Calculated properties

Compound & Space group & System & Theory & Theoretical band gap [eV] & observed \\
\hline
ZrI2 & Pmn21 & sheet, 2 layers & GLLB-SC & 0.66 & bulk ZrI2 (β (WTe2 type), Pmn21): band gap = 0.1 eV (approximate, electrical) \\
InSb & - & (110) slab, around 9 Å in thickness & PBEsol+D3 & 0.70 & - \\
monoclinic VMoPt4(100) & C2/m & 4.2 Å thick & PBE & 0.00 & - \\
CuI & P3m1 & sheet, 2 layers & HSE06 & 3.08 & bulk CuI (F-43m): band gap = 2.95 eV (298 K) \\